* low quartz (silica), Sn substitutional on Si adjacent to a Mg substitutional on Si, charge -1, spin 1/2, about C1 symmetry, nucleus: Mg with 4 O at 1.82 to 2.01 Å, part of the defect, 2.01 Å from the atom with the most spin: DD-PBE0 on HSE06 geometries (remark: HSE06, which gave the structure, may spread the hole too far) ²⁵Mg NQCC 22.9 MHz, Voronoi spin population of the atom -0.009 electrons